First-principles data

When an O atom (bonded to 3 Ga; 2.96 Å from the defect) at an O vacancy holding one H (charge -1; as H on metal; the missing O was bonded to 1 In and 2 Ga; nearest metals Ga at 1.6 Å, In at 1.7 Å, Ga at 2.2 Å, Ga at 3.3 Å and In at 3.4 Å) in amorphous In-Ga-O with In:Ga = 1:5 is calculated with DFT-r2SCAN (remark: such values missed their lab check; a learned potential made the glass; metals trap two of the electrons, and in HSE06 such forms are almost never as stable as charge +1; includes a lasting rearrangement of the glass), the quadrupole coupling C_Q of ¹⁷O is 5.44 MHz and the field-gradient asymmetry η is 0.75. We ran LAK on r2SCAN geometries on an O atom (bonded to 1 Ga and 3 Zn at 1.90 to 2.10 Å) in amorphous Ga-Zn-O with Ga:Zn = 1:2 (defect-free, quenched sample 6) (remark: such values missed their lab check; a learned potential made the glass) and found that its quadrupole coupling C_Q of ¹⁷O is -2.82 MHz. When an O atom (bonded to 2 Ga and 1 Zn; 3.60 Å from the defect) at interstitial H (charge +1; as a hydroxyl; nearest metals Ga at 2.4 Å, Ga at 2.4 Å, Ga at 2.8 Å, Ga at 3.0 Å and Ga at 3.1 Å) in amorphous Ga-Zn-O with Ga:Zn = 5:1 is calculated with LAK on r2SCAN geometries (remark: such values missed their lab check; a learned potential made the glass), the quadrupole coupling C_Q of ¹⁷O is 5.63 MHz. When an O atom (bonded to 3 In and 1 Ga at 1.92 to 2.34 Å) in amorphous In-Ga-O with In:Ga = 2:1 (defect-free, quenched sample 4) is calculated with LAK on r2SCAN geometries (remark: such values missed their lab check; a learned potential made the glass), the quadrupole coupling C_Q of ¹⁷O is 3.19 MHz.